DFT results

* rutile TiO₂ supercell (8 formula units) containing 1 interstitial H plus 1 Al substituting for Ti, lowest-energy configuration sampled, (110) thin film at -2% biaxial epitaxial strain, space group P1, axes referred to ideal rutile with a ≤ b, monodomain at 0 K and constant strain: r2SCAN+rVV10 with PBEsol's Born charges and ε∞ (remark: this method missed its lab check; the cell is polar, so this may be a frozen ferroelectric's response; undoped rutile TiO2 comes out much too soft) lowest principal value of the static dielectric constant κ 39.4, middle eigenvalue of the static dielectric tensor 47.4, largest eigenvalue of the static dielectric tensor 68.5